Compound; Symmetry; System; Theory; Work function φ [eV]
TiV3; P4/nmm; (100) surface, 8.9 Å film; PBEsol; 3.67
Sr2Mn3As2O2; I4/mmm, #139; (1 0 0) slab, 5.8 Å thick film; PBEsol; 3.14